Calculated properties

Q: What does r2SCAN give for K3Rh3TeSe5 (Cm)?
A: The highest zone-center phonon frequency of the computed cell is 226.9 1/cm and the excess enthalpy over a mechanical mixture of R-3m KRhSe2 and R-3m KRhTe2 is 12.01 meV per atom.

Q: What does PBEsol+SOC give for Gd3Sc3TeO12 (R3)?
A: The maximum site-projected spin moment is 6.730 μ_B and the maximum absolute m_orb over all atomic sites is 0.015 μ_B.

Q: What does HSE06 give for rhombohedral Mg2Pb3S5 (R-3m) (+2% uniaxial strain along [1-100], other dimensions held)?
A: The computed lowest direct bandgap is 1.382 eV, the total energy per atom referenced to zero strain is 2.668 meV per atom and the uniaxial normal stress (compression negative) is 1.827 GPa.

Q: What does PET-OMAD-S+D3(BJ) (machine-learned potential) give for monoclinic W2MoS5Se (Cm)?
A: The min. optical phonon freq. at Γ (imag. as negative) is 113.8 1/cm.

Task: estimate the optB88-vdW result for Sc6Bi2SbS3 (C2/m).
Answer: computed E_gap 0.00 eV

Task: estimate the HSE06 result for InGa5B2Sb8 (R3m).
Answer: atomic volume 26.8 Å³ per atom

Q: What does PBEsol give for triclinic In6N2P2SbAs (P1)?
A: The heat of formation is 0.01 eV per atom.

Task: estimate the PET-OMat-S (machine-learned potential) result for PdAuIn2 (P-3m1).
Answer: atomic volume 22.2 Å³ per atom

Q: What does PET-OMat-S (machine-learned potential) give for tetragonal HfPbSi2O8 (I-4m2)?
A: The elastic stiffness coefficient c44 is 77.30 GPa, the Voigt-Reuss-Hill Poisson ratio ν_VRH is 0.299, the polycrystalline longitudinal elastic wave velocity vl is 6.349 km/s, the shear sound speed (polycrystalline) is 3.396 km/s and the elastic Debye temperature θD is 499.6 K.

Q: What does PET-OMat-S (machine-learned potential) give for tetragonal K3In2Cl5 (I4/mmm) (remark: without LO-TO splitting)?
A: The highest-frequency Γ mode without LO–TO splitting is 164 1/cm.

In the lab, unstrained Pt0.5Ni0.5 (alloy, disordered fcc, Fm-3m) shows a band gap of 0 eV (a metal, no gap).
Q: What does HISS give for cubic NiPt (Pm-3m) (on the lattice of NiAl)?
A: The computed E_gap is 0.00 eV.

Q: What does PBEsol give for monoclinic Rb2YScSe2S2 (P2/m)?
A: The total (electronic + ionic) dielectric constant is 14.3.